Relaxed structures from a DFT study of In on Zn's site at the Zn core of the 30° Shockley partial in ZnSe (F-43m)

They can include metastable forms and reference structures, such as a clean host or a free molecule. Learned potentials proposed many of the starting structures, and made any amorphous part.

The defect in the perfect supercell (InSe288Zn287, charge -1), relaxed in r2SCAN:
576
Lattice="20.8208 -19.63 0 20.8208 19.63 0 0 0 16.0279" pbc="T T T"
Se 20.819 -17.173 -0.001
Zn 23.131 -16.358 -0.001
Se 16.188 -13.911 -0.001
Se 23.125 -13.906 0
Zn 18.5 -13.093 0
Zn 25.438 -13.087 0
Se 11.566 -10.636 -0.001
Se 18.497 -10.638 0
Se 25.426 -10.637 0.002
Zn 13.878 -9.817 -0.001
Zn 20.81 -9.819 0
Se 13.878 -7.363 -0.001
Se 20.802 -7.365 -0.001
Se 27.656 -7.364 0.045
Zn 9.26 -6.54 -0.001
Zn 16.189 -6.543 -0.001
Zn 23.115 -6.545 -0.001
Se 9.259 -4.086 -0.001
Se 16.192 -4.09 -0.001
Se 23.127 -4.091 0
Se 30.066 -4.051 0.016
Zn 4.635 -3.268 0
Zn 11.57 -3.266 -0.001
Zn 25.446 -3.276 0
Se 4.632 -0.815 0
Se 11.57 -0.814 -0.001
Se 18.508 -0.82 -0.002
Se 25.445 -0.819 -0.001
Se 39.335 -0.806 0
Zn 0.003 0.004 -0.001
Zn 6.944 0.004 0
Se 34.697 2.444 -0.001
Se 6.941 2.455 0
Zn 9.255 3.277 0
Zn 16.197 3.274 -0.001
Se 9.249 5.725 -0.001
Se 16.199 5.721 0.001
Se 30.074 5.723 -0.002
Zn 25.449 6.546 -0.002
Zn 32.387 6.539 -0.001
Zn 11.563 6.558 0.009
Zn 18.507 6.552 -0.001
Se 11.561 9 0.014
Se 18.519 9.003 0.001
Se 25.453 8.999 -0.002
Zn 13.907 9.85 0.041
Zn 20.827 9.821 0.002
Zn 27.765 9.817 -0.002
Se 20.847 12.274 -0.001
Se 27.771 12.271 -0.001
Se 23.146 15.545 0
Zn 29.946 -6.488 0.069
Zn 16.322 13.138 0.059
Se 14.088 12.297 0.312
Zn 19.658 -16.363 2.004
Se 19.656 -13.908 2.004
Se 26.603 -13.899 2.003
Zn 15.033 -13.093 2.002
Zn 21.969 -13.09 2.004
Se 15.031 -10.637 2.003
Se 21.962 -10.637 2.005
Se 28.909 -10.622 2.003
Zn 10.412 -9.815 2.002
Zn 17.343 -9.818 2.003
Zn 24.277 -9.817 2.005
Zn 31.229 -9.803 2.003
Se 10.415 -7.361 2.001
Se 17.34 -7.364 2.002
Se 24.236 -7.364 2.019
Se 31.223 -7.342 1.999
Zn 12.725 -6.541 2.001
Zn 19.652 -6.545 2.002
Zn 26.538 -6.538 2.037
Se 5.793 -4.086 2.004
Se 12.725 -4.088 2.002
Se 19.659 -4.092 2.002
Se 26.591 -4.082 2.011
Se 33.529 -4.055 2.006
Zn 8.104 -3.266 2.003
Zn 15.038 -3.268 2.002
Zn 21.973 -3.272 2.002
Zn 28.911 -3.253 2.008
Zn 35.856 -3.286 1.998
Se 1.163 -0.812 2.003
Se 8.102 -0.814 2.004
Se 15.038 -0.816 2.002
Se 21.976 -0.818 2.001
Se 28.909 -0.801 2.008
Se 35.855 -0.821 2.002
Zn 3.474 0.005 2.003
Zn 10.414 0.006 2.004
Zn 17.353 -0.001 2.001
Zn 24.291 0 2
Zn 31.237 -0.015 1.986
Zn 38.164 -0.007 2.003
Se 17.355 2.449 2.002
Se 31.229 2.448 1.999
Se 3.472 2.458 2.003
Se 10.413 2.457 2.004
Se 24.291 2.455 2.001
Se 38.168 2.451 2.004
Zn 5.785 3.279 2.003
Zn 12.728 3.276 2.005
Zn 19.666 3.274 2.001
Zn 26.604 3.273 2
Zn 33.542 3.263 2
Se 12.73 5.723 2.007
Se 19.669 5.726 2
Se 26.606 5.728 2.001
Se 33.541 5.721 2.002
Zn 15.051 6.526 2.016
Zn 21.98 6.546 2.001
Zn 28.919 6.543 2.001
Zn 8.099 6.557 2
Se 15.064 8.963 2.03
Se 21.989 8.998 2.002
Se 28.921 8.998 2.001
Zn 17.364 9.814 2.013
Zn 24.299 9.819 2.002
Se 24.309 12.272 2.002
Zn 19.731 13.09 2.029
Zn 26.617 13.091 2.002
Se 19.68 15.546 2.003
Zn 21.986 16.364 2.004
Zn 33.539 -6.494 2.098
Se 17.446 12.263 2.051
Se 20.82 -17.177 4.007
Zn 23.133 -16.357 4.006
Se 16.189 -13.908 4.007
Se 23.131 -13.904 4.007
Zn 18.501 -13.091 4.007
Zn 25.446 -13.082 4.006
Se 11.565 -10.635 4.006
Se 18.497 -10.636 4.007
Se 25.439 -10.629 4.008
Zn 13.877 -9.817 4.005
Zn 20.81 -9.817 4.008
Zn 27.755 -9.806 4.006
Se 13.875 -7.363 4.005
Se 20.794 -7.364 4.012
Se 27.744 -7.353 4.011
Zn 9.264 -6.54 4.005
Zn 16.186 -6.543 4.004
Zn 23.102 -6.539 4.02
Zn 30.067 -6.538 4
Se 9.26 -4.086 4.006
Se 16.191 -4.09 4.005
Se 23.122 -4.085 4.009
Se 30.064 -4.08 4.008
Se 37.018 -4.095 4.007
Zn 4.636 -3.265 4.007
Zn 11.572 -3.267 4.006
Zn 18.505 -3.273 4.004
Zn 25.438 -3.264 4.008
Zn 32.38 -3.255 4.004
Se 4.633 -0.812 4.007
Se 11.57 -0.815 4.007
Se 18.508 -0.822 4.004
Se 25.441 -0.81 4.008
Se 32.38 -0.801 4.009
Se 39.329 -0.822 4.006
Zn 6.945 0.009 4.007
Zn 13.884 0.002 4.007
Zn 20.821 0.001 4.004
Zn 27.756 0.008 4.009
Zn 34.7 -0.007 4.003
Se 6.944 2.461 4.006
Se 13.885 2.452 4.008
Se 20.823 2.453 4.003
Se 27.757 2.463 4.007
Se 34.698 2.452 4.007
Zn 9.258 3.284 4.006
Zn 16.202 3.261 4.01
Zn 23.136 3.273 4.004
Zn 30.075 3.27 4
Zn 37.011 3.266 4.007
Se 9.256 5.735 4.005
Se 16.21 5.707 4.016
Se 23.14 5.725 4.003
Se 30.073 5.726 4.004
Zn 18.518 6.539 4.01
Zn 25.451 6.545 4.004
Zn 32.386 6.54 4.005
Zn 11.573 6.557 4.004
Se 11.571 9.008 4.008
Se 18.529 8.988 4.013
Se 25.457 8.999 4.004
Zn 13.893 9.814 4.01
Zn 20.836 9.812 4.01
Zn 27.768 9.816 4.005
Se 20.872 12.265 4.027
Se 27.776 12.27 4.003
Zn 16.206 13.078 4.006
Zn 23.17 13.092 4.014
Se 23.148 15.546 4.008
Zn 18.508 16.35 4.004
Zn 20.818 19.627 4.006
Se 13.892 12.263 4.058
Zn 19.66 -16.362 6.01
Se 19.66 -13.907 6.01
Se 26.605 -13.898 6.01
Zn 15.032 -13.09 6.01
Zn 21.973 -13.087 6.01
Se 15.03 -10.635 6.01
Se 21.968 -10.633 6.01
Se 28.915 -10.623 6.01
Zn 10.412 -9.815 6.01
Zn 17.342 -9.818 6.01
Zn 24.282 -9.81 6.01
Zn 31.236 -9.802 6.01
Se 10.414 -7.361 6.01
Se 17.332 -7.364 6.01
Se 24.275 -7.357 6.01
Se 31.216 -7.35 6.01
Zn 12.725 -6.542 6.01
Zn 19.64 -6.542 6.01
Zn 26.594 -6.537 6.01
Zn 33.535 -6.536 6.01
Se 5.796 -4.084 6.01
Se 12.726 -4.089 6.01
Se 19.655 -4.089 6.01
Se 26.592 -4.082 6.01
Se 33.532 -4.079 6.01
Zn 8.106 -3.264 6.01
Zn 15.038 -3.272 6.01
Zn 21.968 -3.266 6.01
Zn 28.911 -3.27 6.01
Zn 35.852 -3.283 6.01
Se 1.16 -0.817 6.01
Se 8.103 -0.811 6.01
Se 15.04 -0.821 6.01
Se 21.972 -0.813 6.01
Se 28.91 -0.811 6.01
Se 35.855 -0.823 6.01
Zn 3.471 0.004 6.01
Zn 10.416 0.01 6.01
Zn 17.355 -0.008 6.01
Zn 24.286 0.006 6.01
Zn 31.223 0.01 6.01
Zn 38.168 -0.009 6.01
Se 17.36 2.441 6.01
Se 38.169 2.449 6.01
Se 3.472 2.457 6.01
Se 10.414 2.461 6.01
Se 24.29 2.459 6.01
Se 31.225 2.464 6.01
Zn 5.785 3.279 6.01
Zn 12.729 3.281 6.01
Zn 19.67 3.267 6.01
Zn 26.603 3.278 6.01
Zn 33.542 3.268 6.01
Se 12.728 5.731 6.01
Se 19.678 5.717 6.01
Se 26.605 5.732 6.01
Se 33.541 5.724 6.01
Zn 15.047 6.54 6.01
Zn 21.987 6.54 6.01
Zn 28.92 6.542 6.01
Zn 8.1 6.556 6.01
Se 15.053 8.987 6.01
Se 21.997 8.991 6.01
Se 28.922 8.997 6.01
Zn 17.363 9.812 6.01
Zn 24.305 9.815 6.01
Se 17.374 12.264 6.01
Se 24.329 12.269 6.01
Zn 19.68 13.084 6.01
Zn 26.632 13.093 6.01
Se 19.672 15.539 6.01
Zn 21.982 16.358 6.01
Se 20.82 -17.177 8.013
Zn 23.133 -16.357 8.013
Se 16.189 -13.908 8.012
Se 23.131 -13.904 8.013
Zn 18.501 -13.091 8.012
Zn 25.446 -13.082 8.014
Se 11.565 -10.635 8.014
Se 18.497 -10.636 8.012
Se 25.439 -10.629 8.012
Zn 13.877 -9.817 8.014
Zn 20.81 -9.817 8.012
Zn 27.755 -9.806 8.014
Se 13.875 -7.363 8.014
Se 20.794 -7.364 8.008
Se 27.744 -7.353 8.009
Zn 9.264 -6.54 8.015
Zn 16.186 -6.543 8.016
Zn 23.102 -6.539 8
Zn 30.067 -6.538 8.02
Se 9.26 -4.086 8.013
Se 16.191 -4.09 8.015
Se 23.122 -4.085 8.011
Se 30.064 -4.08 8.011
Se 37.018 -4.095 8.013
Zn 4.636 -3.265 8.012
Zn 11.572 -3.267 8.013
Zn 18.505 -3.273 8.015
Zn 25.438 -3.264 8.012
Zn 32.38 -3.255 8.015
Se 4.633 -0.812 8.013
Se 11.57 -0.815 8.013
Se 18.508 -0.822 8.016
Se 25.441 -0.81 8.012
Se 32.38 -0.801 8.011
Se 39.329 -0.822 8.014
Zn 6.945 0.009 8.013
Zn 13.884 0.002 8.013
Zn 20.821 0.001 8.016
Zn 27.756 0.008 8.011
Zn 34.7 -0.007 8.016
Se 6.944 2.461 8.013
Se 13.885 2.452 8.011
Se 20.823 2.453 8.017
Se 27.757 2.463 8.013
Se 34.698 2.452 8.013
Zn 9.258 3.284 8.014
Zn 16.202 3.261 8.01
Zn 23.136 3.273 8.016
Zn 30.075 3.27 8.019
Zn 37.011 3.266 8.013
Se 9.256 5.735 8.014
Se 16.21 5.707 8.005
Se 23.14 5.725 8.017
Se 30.073 5.726 8.015
Zn 18.517 6.539 8.01
Zn 25.451 6.545 8.016
Zn 32.386 6.54 8.015
Zn 11.573 6.557 8.015
Se 11.57 9.008 8.011
Se 18.529 8.988 8.008
Se 25.457 8.999 8.016
Zn 13.893 9.814 8.011
Zn 20.836 9.812 8.01
Zn 27.768 9.816 8.014
Se 13.892 12.263 7.961
Se 20.872 12.265 7.993
Se 27.776 12.27 8.016
Zn 16.206 13.078 8.013
Zn 23.17 13.092 8.005
Se 23.148 15.546 8.012
Zn 18.508 16.35 8.015
Zn 20.818 19.627 8.014
Zn 33.539 -6.493 9.921
Zn 19.658 -16.363 10.016
Se 19.656 -13.908 10.016
Se 26.603 -13.899 10.017
Zn 15.033 -13.093 10.017
Zn 21.969 -13.09 10.015
Se 15.031 -10.637 10.017
Se 21.962 -10.637 10.015
Se 28.909 -10.622 10.016
Zn 10.412 -9.815 10.018
Zn 17.343 -9.818 10.017
Zn 24.277 -9.817 10.015
Zn 31.229 -9.803 10.016
Se 10.415 -7.361 10.019
Se 17.34 -7.364 10.017
Se 24.236 -7.364 10.001
Se 31.223 -7.342 10.022
Zn 12.725 -6.541 10.018
Zn 19.652 -6.545 10.017
Zn 26.538 -6.538 9.982
Se 5.793 -4.086 10.016
Se 12.725 -4.088 10.018
Se 19.659 -4.092 10.018
Se 26.591 -4.082 10.008
Se 33.53 -4.054 10.014
Zn 8.104 -3.267 10.016
Zn 15.038 -3.268 10.018
Zn 21.973 -3.272 10.018
Zn 28.911 -3.254 10.012
Zn 35.856 -3.286 10.021
Se 1.163 -0.812 10.017
Se 8.102 -0.814 10.016
Se 15.038 -0.816 10.018
Se 21.976 -0.818 10.019
Se 28.909 -0.801 10.012
Se 35.855 -0.821 10.018
Zn 3.474 0.005 10.016
Zn 10.414 0.006 10.016
Zn 17.352 -0.001 10.019
Zn 24.291 0 10.02
Zn 31.237 -0.015 10.034
Zn 38.164 -0.006 10.017
Se 17.355 2.45 10.018
Se 31.229 2.448 10.02
Se 3.472 2.458 10.017
Se 10.413 2.457 10.016
Se 24.291 2.455 10.019
Se 38.168 2.451 10.016
Zn 5.785 3.279 10.017
Zn 12.728 3.276 10.015
Zn 19.666 3.274 10.019
Zn 26.604 3.273 10.019
Zn 33.542 3.263 10.02
Se 12.73 5.722 10.013
Se 19.669 5.725 10.02
Se 26.606 5.728 10.019
Se 33.541 5.721 10.017
Zn 15.051 6.527 10.004
Zn 21.98 6.546 10.018
Zn 28.919 6.543 10.019
Zn 8.099 6.557 10.02
Se 15.063 8.964 9.992
Se 21.989 8.998 10.018
Se 28.921 8.998 10.018
Zn 17.363 9.814 10.008
Zn 24.298 9.819 10.017
Se 17.447 12.263 9.967
Se 24.309 12.272 10.018
Zn 19.732 13.09 9.991
Zn 26.617 13.091 10.018
Se 19.681 15.546 10.017
Zn 21.986 16.364 10.015
Se 14.091 12.297 11.705
Se 20.819 -17.173 12.02
Zn 23.131 -16.358 12.02
Se 16.188 -13.911 12.02
Se 23.124 -13.906 12.019
Zn 18.5 -13.093 12.02
Zn 25.438 -13.087 12.02
Se 11.566 -10.636 12.021
Se 18.497 -10.638 12.02
Se 25.426 -10.637 12.018
Zn 13.878 -9.817 12.021
Zn 20.81 -9.819 12.02
Zn 27.745 -9.813 12.023
Se 13.878 -7.363 12.021
Se 20.802 -7.365 12.02
Se 27.656 -7.364 11.975
Zn 9.26 -6.54 12.021
Zn 16.189 -6.543 12.021
Zn 23.115 -6.545 12.021
Zn 29.947 -6.489 11.952
Se 9.259 -4.086 12.02
Se 16.192 -4.09 12.021
Se 23.127 -4.091 12.02
Se 30.066 -4.052 12.004
Se 37.033 -4.055 12.028
Zn 4.634 -3.268 12.02
Zn 11.57 -3.266 12.021
Zn 18.506 -3.272 12.021
Zn 25.446 -3.276 12.02
Se 4.632 -0.815 12.02
Se 11.57 -0.814 12.02
Se 18.508 -0.82 12.021
Se 25.445 -0.819 12.021
Se 32.387 -0.847 12.027
Se 39.335 -0.805 12.02
Zn 0.003 0.004 12.021
Zn 6.944 0.004 12.02
Zn 13.882 0.008 12.022
Zn 20.821 0.001 12.022
Zn 27.762 -0.001 12.025
Zn 34.692 -0.019 12.031
Se 34.697 2.444 12.021
Se 6.94 2.455 12.02
Se 13.882 2.458 12.022
Se 20.822 2.454 12.022
Se 27.759 2.456 12.021
Zn 9.254 3.277 12.02
Zn 16.197 3.274 12.021
Zn 23.135 3.273 12.022
Zn 30.076 3.266 12.023
Zn 37.008 3.262 12.021
Se 9.249 5.724 12.021
Se 16.199 5.721 12.019
Se 23.137 5.727 12.022
Se 30.074 5.723 12.021
Zn 25.449 6.546 12.021
Zn 32.387 6.539 12.021
Zn 11.563 6.557 12.009
Zn 18.507 6.552 12.021
Se 11.56 8.998 12.005
Se 18.518 9.003 12.019
Se 25.453 8.999 12.021
Zn 20.827 9.821 12.018
Zn 27.765 9.817 12.021
Zn 13.905 9.85 11.982
Se 20.847 12.274 12.021
Se 27.771 12.271 12.021
Zn 16.324 13.139 11.96
Zn 23.152 13.091 12.022
Se 23.146 15.545 12.019
Zn 18.516 16.372 12.022
Zn 32.44 -3.33 12.119
Zn 19.653 -16.366 14.024
Se 19.655 -13.91 14.024
Se 26.586 -13.916 14.024
Zn 15.033 -13.093 14.024
Zn 21.968 -13.091 14.024
Se 28.882 -10.661 14.024
Se 15.032 -10.637 14.024
Se 21.962 -10.638 14.024
Zn 10.412 -9.816 14.024
Zn 17.344 -9.819 14.024
Zn 24.276 -9.817 14.024
Zn 31.192 -9.771 14.024
Se 10.414 -7.361 14.024
Se 17.34 -7.365 14.024
Se 24.262 -7.365 14.024
Se 30.811 -7.328 14.025
Zn 12.725 -6.541 14.024
Zn 19.652 -6.546 14.024
Zn 26.585 -6.549 14.024
Se 33.541 -4.312 14.024
Se 5.793 -4.085 14.024
Se 12.725 -4.088 14.024
Se 19.66 -4.092 14.024
Se 26.595 -4.093 14.024
Zn 8.103 -3.266 14.024
Zn 15.038 -3.269 14.024
Zn 21.976 -3.273 14.024
Zn 28.917 -3.281 14.024
Zn 35.744 -3.335 14.024
Se 35.849 -0.851 14.024
Se 1.161 -0.816 14.024
Se 8.102 -0.813 14.024
Se 15.038 -0.816 14.024
Se 21.976 -0.819 14.024
Se 28.915 -0.817 14.024
Zn 3.471 -0.001 14.024
Zn 10.415 0.009 14.024
Zn 17.352 0.001 14.024
Zn 24.292 -0.002 14.024
Zn 31.241 -0.015 14.024
Zn 38.151 -0.02 14.024
Se 31.229 2.447 14.024
Se 38.164 2.443 14.024
Se 3.466 2.451 14.024
Se 10.414 2.46 14.024
Se 17.354 2.452 14.024
Se 24.291 2.454 14.024
Zn 5.779 3.266 14.024
Zn 12.726 3.294 14.024
Zn 19.665 3.277 14.024
Zn 26.605 3.273 14.024
Zn 33.542 3.261 14.024
Se 12.725 5.742 14.024
Se 19.666 5.728 14.024
Se 26.605 5.728 14.024
Se 33.541 5.72 14.024
Zn 8.078 6.532 14.024
Zn 21.978 6.548 14.024
Zn 28.919 6.542 14.024
Zn 15.047 6.559 14.024
Se 15.055 9.002 14.024
Se 21.984 9.001 14.024
Se 28.921 8.997 14.024
Zn 17.357 9.825 14.024
Zn 24.295 9.818 14.024
In 12.703 11.782 14.021
Se 17.371 12.284 14.024
Se 24.309 12.271 14.024
Zn 19.677 13.089 14.024
Zn 26.617 13.091 14.024
Se 19.678 15.546 14.024
Zn 21.984 16.359 14.024
Zn 32.439 -3.329 15.928
Zn 27.745 -9.813 16.024
Se 37.033 -4.056 16.02
Zn 18.506 -3.272 16.026
Se 32.387 -0.847 16.02
Zn 13.882 0.008 16.026
Zn 20.821 0.001 16.026
Zn 27.762 -0.001 16.023
Zn 34.692 -0.019 16.016
Se 13.882 2.458 16.026
Se 20.822 2.454 16.026
Se 27.759 2.456 16.026
Zn 23.135 3.273 16.026
Zn 30.076 3.266 16.025
Zn 37.008 3.262 16.026
Se 23.137 5.727 16.026
Zn 23.151 13.091 16.025
Zn 18.515 16.372 16.025
